Simulation summary

Compound	Space group	Theory	Result
AlMgLa2N	P4/mmm, no. 123	r2SCAN	Mg quadrupolar coupling constant CQ (absolute value) 14.6 MHz; highest nuclear quadrupole resonance frequency of magnesium 4.39 MHz; main component Vzz of the EFG tensor at Al -0.15 ×10²¹ V/m²; EFG asymmetry (Al) 0.00; Al quadrupolar coupling constant CQ (absolute value) 0.534 MHz; highest nuclear quadrupole resonance frequency of aluminum 0.160 MHz
LiAlI4O12	P-1, no. 2	r2SCAN+rVV10	Al quadrupolar coupling constant CQ (absolute value) 3.37 MHz; highest nuclear quadrupole resonance frequency of aluminum 0.943 MHz
CsLi2BaCl5	P4/mmm	r2SCAN+rVV10	Li quadrupolar coupling constant CQ (absolute value) 0.0067 MHz; highest nuclear quadrupole resonance frequency of lithium 0.0033 MHz; main component Vzz of the EFG tensor at Ba -2.41 ×10²¹ V/m²; EFG asymmetry (Ba) 0.00; Ba quadrupolar coupling constant CQ (absolute value) 13.7 MHz; highest nuclear quadrupole resonance frequency of barium 6.87 MHz
NbBaF7	P21/m, no. 11	r2SCAN	Nb quadrupolar coupling constant CQ (absolute value) 26.4 MHz; highest nuclear quadrupole resonance frequency of niobium 4.38 MHz
hexagonal AlPdGd	-	r2SCAN	Al quadrupolar coupling constant CQ (absolute value) 3.75 MHz; highest nuclear quadrupole resonance frequency of aluminum 1.10 MHz
Bi4GaBa2	I4/mmm, no. 139	r2SCAN+rVV10	Ga quadrupolar coupling constant CQ (absolute value) 15.1 MHz; highest nuclear quadrupole resonance frequency of gallium 7.55 MHz; main component Vzz of the EFG tensor at Bi -80.1 ×10²¹ V/m²; EFG asymmetry (Bi) 0.51; Bi quadrupolar coupling constant CQ (absolute value) 818 MHz; highest nuclear quadrupole resonance frequency of bismuth 133 MHz
ordered Zr0.5Ti0.5PdCuIn	P-4m2, no. 115	r2SCAN	Ti quadrupolar coupling constant CQ (absolute value) 3.92 MHz; highest nuclear quadrupole resonance frequency of titanium 0.841 MHz; main component Vzz of the EFG tensor at Pd 0.50 ×10²¹ V/m²; EFG asymmetry (Pd) 0.52; Pd quadrupolar coupling constant CQ (absolute value) 8.05 MHz; highest nuclear quadrupole resonance frequency of palladium 2.30 MHz
InZr3N	Cmcm, no. 63	r2SCAN	N quadrupolar coupling constant CQ (absolute value) 0.302 MHz; highest nuclear quadrupole resonance frequency of nitrogen 0.274 MHz